Computed values

crystal	space group	method	volume [Å³/atom]
TaIrGe	No. 62	PET-OMat-S (machine-learned potential)	16